DFT results

Compound	Case	Theory	Shortest Ru–Ru bond [angstrom]	Upper end of the Ru–Ru bond-length range [angstrom]	Length of the Ru-O bond to the adsorbed species [angstrom]
bare Ru(0001) slab	surface Ru atom (bonded to 9 Ru, and to O of the adsorbate; 0.1 Å above the adsorbate-free surface's top heavy atom; one of 2 alike) beside intact adsorbed (3-aminopropyl)triethoxysilane, surface concentration Γ = 0.63 nm⁻²	r2SCAN+rVV10	2.59	2.76	2.31